{"compound": "cubic Sr₆BiO₈", "space_group": "Fm3̄m, No. 225", "method": "DFT (r2SCAN)", "heat of formation [eV per atom]": -2.62}